Formula	Space group	System	Method	Remark	Result
tetragonal ordered SnS$_{0.8}$Te$_{0.2}$	I4/m	fixed Pb$_{5}$S$_{4}$Te cell	LDA	-	theoretical energy band gap 0.00 eV
hexagonal CdSc$_{2}$PbO$_{6}$	P-6m2	-	MACE-MPA-0 (machine-learned potential)	without LO-TO splitting	ω$_{max}$(Γ) 580 cm-1
triclinic GeSSe	P1	-	SevenNet-0 (machine-learned potential)	doubtful: it relaxed to a cell whose proportions differ from the given one's by over 8%	atomic volume 27.4 Å³ per atom
trigonal Ga$_{6}$Al$_{2}$P$_{7}$As	P3m1	under biaxial strain of +2.25% in the (0001) plane	r²SCAN	-	lattice parameter a 3.951 Å; lattice parameter c 25.28 Å; volumetric mass density 3.712 g/cm^3; mean NN distance 2.382 Å; smallest first-neighbour distance of phosphorus 2.376 Å; largest P–ligand distance in the first coordination shell 2.407 Å
rhombohedral CrTiCN	R3m	-3% biaxial strain parallel to (0001), zero out-of-plane strain	optB88-vdW	-	theoretical energy band gap 0.00 eV
Li2CdPb	Fm-3m	-	r²SCAN	-	density of states N(E) averaged over approximately E$_{F}$ ± 0.2 eV 0.321 states/eV per atom; average Fermi velocity 10.45 10⁵ m/s
tetragonal LiSr$_{2}$CBr	P4/mmm	-	PET-OMAD-S (machine-learned potential)	-	atomic volume 23.9 Å³ per atom
cubic Mn$_{3}$CuZn$_{4}$	Im-3m	under biaxial strain of -1% in the (111) plane	PBE	-	density of states N(E) averaged over approximately E$_{F}$ ± 0.4 eV 0.519 states/eV per atom; largest single-site spin moment (m$_{max}$) 3.209 μ_B; energy relative to the unstrained structure 3.053 meV per atom
Sc2O3	R-3c	-	WC	-	average electron effective mass 1.68 mₑ
trigonal VTa$_{2}$NbN$_{4}$	P3m1	at a pressure of 6 GPa	r²SCAN	-	lattice parameter a 3.087 Å; lattice parameter c 11.73 Å; volumetric mass density 9.636 g/cm^3; mean NN distance 1.923 Å; smallest first-neighbour distance of niobium 1.970 Å; largest Nb–ligand distance in the first coordination shell 2.104 Å
tetragonal Mn$_{6}$InGeC$_{2}$	P4/mmm	-	MACE-MPA-0 (machine-learned potential)	-	incompressibility 134 GPa
triclinic ZrNbN$_{2}$	P-1	-	PBEsol	-	atomic volume 11.1 Å³ per atom